Q: What does rev-vdW-DF2 give for SiH$_4$* → SiH$_3$* + H* on Si-terminated RhSi(011) (MnP type, b < a < c) with 8.8 Cl nm⁻² preadsorbed (1.58 nm² cell) (remark: the saddle is mainly another motion than the bond's breaking)?
A: The stretched Si-H bond length in the TS geometry (bond breaking) is 1.49 angstrom, the imaginary frequency of the transition state (magnitude, rigid slab) is 104 cm⁻¹, the Bader charge on the adsorbate in the transition state (net) is 0.15 e and the zero-point energy contribution to the forward activation barrier is 0.02 eV.